When YSc3Si6Ge6 (Cm) is calculated with PET-OMat-S (machine-learned potential), the energy of formation is -0.35 eV per atom.
When Fe3Al5 intermetallic (P4/mmm) is calculated with PET-OMat-S (machine-learned potential), the energy of formation is -0.36 eV per atom.
We ran SevenNet-l3i5 (machine-learned potential) on Mg2Pd4Sn3 intermetallic (C2/m) and found that its energy of formation is -0.62 eV per atom.
We ran r2SCAN+rVV10 on a freestanding sheet of SnGeSb4Te8 (C2/m) (1-layer-thick film) and found that its energy of formation is -0.09 eV per atom.